crystal	method	remark	log10 of the upper limit to the rate constant in s⁻¹ at 300 °C in 100 Pa of N<sub>2</sub>
gas-phase reaction CoCp2 → CoCp + Cp	a collision-limit estimate on CCSD(T)//PBE0-D3(BJ) with Lindemann falloff	not checked against measurements; a large T1 diagnostic; a ground state's spin is unsure	-18.1